First-principles data

We ran r2SCAN+rVV10 on Ba5PS3 [P2/m] and found that its shear elastic modulus is 11 GPa and its elastic modulus is 28 GPa. We ran r²SCAN on the (116) facet of O3PdZn2 [P42/mmc] and found that its E_surf is 1.22 J m⁻². We ran r²SCAN on C6Hf6Sn4Ta3 [P-3m1] and found that its volume is 15.7 A^3/atom. When the (110) facet of chalcopyrite As2BeSn is calculated with r²SCAN, the ionization potential (IP) is 5.15 eV. We ran r²SCAN on Ba2Sr4C9 [C2/m] and found that its formation energy per atom is -0.13 eV atom⁻¹. When Ca24PdSn3O30(O2) [P4mm] is calculated with r2SCANh, the theoretical SOC-corrected band gap is 3.29 eV, the volumetric mass density is 3.74 g cm⁻³ and the energy above the lowest-energy combination of other phases is 72 meV per atom. We ran r2SCAN+U on a neutral O vacancy in B2HfNiO6 [Pnn2] and found that its net magnetic moment of the vacancy supercell relative to the pristine supercell is 0.00 μB. We ran r²SCAN on the (110) facet of C4CoLiO4 [P-43m] (nonmagnetic calculation) and found that its E_surf is 0.18 J m⁻². When the (211) facet of Lu2Mn2O7 [Fd-3m] is calculated with r²SCAN, the ionization potential (IP) is 5.33 eV. We ran r²SCAN on HfTaC2 [I41/amd] and found that its compression modulus is 293 GPa. We ran r2SCAN+rVV10 on Ba24CsO24 [Cmmm] and found that its compression modulus is 23 GPa. When Ti4GaC2Bi2 [P63/mmc] is calculated with r²SCAN, the volumetric mass density is 7.52 g cm⁻³, the energy above the lowest-energy combination of other phases is 22 meV per atom, the E_coh is 5.25 eV atom⁻¹ and the DOS(EF) is 0.44 per eV per atom. When Na4NbO6Y [C2] is calculated with GGA-PBEsol, the theoretical direct band gap is 3.91 eV. We ran r2SCAN+rVV10 on NiO3Zn [R-3] and found that its formation energy per atom is -1.25 eV atom⁻¹. We ran r2SCAN+rVV10 on a neutral Se vacancy in 3R-molybdenum(IV) selenide (Se-rich regime) and found that its energy of formation is 3.01 eV. When Gd8Si4O19 [P21] is calculated with r²SCAN, the volumetric mass density is 6.79 g cm⁻³, the energy above the lowest-energy combination of other phases is 33 meV per atom and the E_coh is 6.87 eV atom⁻¹. We ran r2SCAN+rVV10 on As3O12Pb4Rb [P63] and found that its volume is 16.4 A^3/atom. When Cl5RhSn [P212121] is calculated with HSE, the theoretical direct band gap is 3.26 eV. We ran r²SCAN on a He interstitial defect in C5Ca2Ta4 [P-3m1] and found that its difference in total cell magnetic moment (with minus without one interstitial He atom) is 0.00 μB. We ran r2SCAN+U on V3O7 (trivanadium heptaoxide) [P21/c] and found that its theoretical electronic band gap is 0.45 eV. We ran r2SCAN+rVV10 on AsCsS2Sm2 [P-3m1] and found that its volumetric mass density is 5.50 g cm⁻³ and its energy above the lowest-energy combination of other phases is 9 meV per atom. When GeNaS3Y [P21/m] is calculated with r2SCAN+rVV10, the magnetization M is 0.00 μB/atom. When As16Bi31MoS32 [Pm] is calculated with r2SCAN+rVV10, the compression modulus is 38 GPa. We ran r2SCAN+rVV10 on RbSbZn [P63/mmc] and found that its volume is 32.9 A^3/atom.